Computed values

At the rev-vdW-DF2//r²SCAN+rVV10 level, the etch reaction NiCl2(s) + 2 HCOOH(g) → Ni(HCOO)2(g) + 2 HCl(g) of NiCl2(s) in R-3m (remark: only r2SCAN+rVV10 has a lab check's verdict; another spin state is close in energy) shows an overall reaction energy, normalised to the number of atoms removed of 2.71 eV.

At the RPBE//r²SCAN+rVV10 level, the reaction Al* + 3 F* + 3 SiBr4(g) → Al vacancy + AlBr3(g) + 3 SiFBr3(g) at a top Al atom (originally bonded to 3 O and 3 F) on surface-fluorinated α-Al2O3(0001), 15.3 F nm⁻² (1.37 nm² cell) (remark: r2SCAN+rVV10 missed its lab check on which materials etch) shows an overall reaction energy, normalised to the number of atoms removed of 1.67 eV.

At the HSE06-D3(BJ)//r²SCAN+rVV10 level, the reaction Zr* + 4 F* + 3 SiCl4(g) → Zr vacancy + ZrFCl3(g) + 3 SiFCl3(g) at a top Zr atom (originally bonded to 6 F) on β-ZrF4 (100) facet (1.54 nm² cell) (remark: r2SCAN+rVV10 missed its lab check on which materials etch) shows an overall reaction energy, normalised to the number of atoms removed of 2.23 eV.

According to ωB97M-V//r²SCAN+rVV10, the reaction Co* + 2 Cl* + 2 THF(g) → Co vacancy + CoCl2(THF)2(g) at a top Co atom (originally bonded to 5 Cl) on CoCl2 surface with (10-14) orientation (1.49 nm² cell) (remark: not checked against measurements) has an overall reaction energy, normalised to the number of atoms removed of 1.01 eV.

According to RPBE//r²SCAN+rVV10, the reaction In* + 3 F* + 3 C2H6(g) → In vacancy + In(C2H5)3(g) + 3 HF(g) at a top In atom (originally bonded to 3 O and 3 F) on fluorinated bixbyite In2O3(111), with 3.4 F per nm² (1.78 nm² cell) (remark: r2SCAN+rVV10 missed its lab check on which materials etch) has an overall reaction energy, normalised to the number of atoms removed of 6.82 eV.

According to rev-vdW-DF2//r²SCAN+rVV10, the reaction Hf* + 4 F* + 3 CH4(g) → Hf vacancy + HfF(CH3)3(g) + 3 HF(g) at a top Hf atom (originally bonded to 6 F) on amorphous HfF4 (1.39 nm² cell) (remark: r2SCAN+rVV10 missed its lab check on which materials etch; one site of one small amorphous model) has an overall reaction energy, normalised to the number of atoms removed of 9.28 eV.

According to RPBE//r²SCAN+rVV10, the etch reaction LaF3(s) + CH3CN(g) → LaF3(CH3CN)(g) of LaF3(s) in P-3c1 (remark: only r2SCAN+rVV10 has a lab check's verdict) has an overall reaction energy, normalised to the number of atoms removed of 1.65 eV.

According to ωB97M-V//r²SCAN+rVV10, the reaction Hf* + 4 F* + SiBr4(g) → Hf vacancy + HfF3Br(g) + SiFBr3(g) at a top Hf atom (originally bonded to already come out onto the surface, 6.3 Å from its site, and has 6 F) on fluorinated monoclinic HfO2(-111), with 18.3 F per nm² (in a rebuilt form of the surface, 1.31 nm² cell) (remark: r2SCAN+rVV10 missed its lab check on which materials etch; the surface has many rebuilt forms, and lower ones may exist; the surface is metastable, as it has a lower form) has an overall reaction energy, normalised to the number of atoms removed of 2.59 eV.

At the RPBE//r²SCAN+rVV10 level, the reaction Al* + 3 F* + 2 Hhfac(g) → Al vacancy + AlF(hfac)2(g) + 2 HF(g) at a top Al atom (originally bonded to 5 F) on glassy AlF3 (1.39 nm² cell) (remark: r2SCAN+rVV10 missed its lab check on which materials etch; one site of one small amorphous model) shows an overall reaction energy, normalised to the number of atoms removed of 1.97 eV.

At the RPBE//r²SCAN+rVV10 level, the reaction Ga* + 3 F* + Ga(NMe2)3(g) → Ga vacancy + GaF2(NMe2)(g) + GaF(NMe2)2(g) at a top Ga atom (originally bonded to 5 F) on GaF3(01-12) at its fivefold site (2.01 nm² cell) (remark: r2SCAN+rVV10 missed its lab check on which materials etch) shows an overall reaction energy, normalised to the number of atoms removed of 1.69 eV.

At the RPBE//r²SCAN+rVV10 level, the reaction Zr* + 4 F* + Al(CH3)3(g) → ZrF3(CH3)(g) + AlF(CH3)2(g) at the added Zr atom (originally bonded to 6 F) on β-ZrF4(100) with one added ZrF4 unit (1.54 nm² cell) (remark: r2SCAN+rVV10 missed its lab check on which materials etch) shows an overall reaction energy, normalised to the number of atoms removed of 0.05 eV.

At the HSE06-D3(BJ)//r²SCAN+rVV10 level, the etch reaction ZnO(s) + 2 iPrOH(g) → Zn(OiPr)2(g) + H2O(g) of ZnO(s) in P63mc (remark: only r2SCAN+rVV10 has a lab check's verdict) shows an overall reaction energy, normalised to the number of atoms removed of 2.06 eV.

According to rev-vdW-DF2//r²SCAN+rVV10, the etch reaction InF3(s) + C2H6(g) → InF2(C2H5)(g) + HF(g) of InF3(s) in R-3c (remark: only r2SCAN+rVV10 has a lab check's verdict) has an overall reaction energy, normalised to the number of atoms removed of 3.28 eV.

According to RPBE//r²SCAN+rVV10, the reaction Zn* + 2 F* + 2 SiCl4(g) → ZnCl2(g) + 2 SiFCl3(g) at the added Zn atom (originally bonded to 5 F) on ZnF2(110) with a single extra ZnF2 formula unit (1.65 nm² cell) (remark: r2SCAN+rVV10 missed its lab check on which materials etch) has an overall reaction energy, normalised to the number of atoms removed of -1.42 eV.

According to ωB97M-V//r²SCAN+rVV10, the reaction Al* + 3 F* + 3 SiCl4(g) → Al vacancy + AlCl3(g) + 3 SiFCl3(g) at a top Al atom (originally bonded to 4 F and 2 O) on glassy AlOF (in a rebuilt form of the surface, 1.39 nm² cell) (remark: r2SCAN+rVV10 missed its lab check on which materials etch; one site of one small amorphous model) has an overall reaction energy, normalised to the number of atoms removed of 4.49 eV.

According to rev-vdW-DF2//r²SCAN+rVV10, the reaction Ga* + 3 Hhfac(g) → Ga vacancy holding 3 H + Ga(hfac)3(g) at a top Ga atom (originally bonded to 3 O) on bare beta-Ga2O3(010) (1.37 nm² cell) (remark: r2SCAN+rVV10 missed its lab check on which materials etch; the surface is metastable, as it has a lower form) has an overall reaction energy, normalised to the number of atoms removed of -3.80 eV.